Simulation summary

[BEEF-vdW] MgCuP in P-62m, (10-10) surface, 10.9 Å film (remark: doubtful: it includes the strain energy of another functional's geometry): E_surf = 1.05 J/m2
[HSE06] Ti2ZnGe3 in Amm2, (010) surface, 5.5 Å film (remark: doubtful: it includes the strain energy of another functional's geometry): E_surf = 1.96 J/m2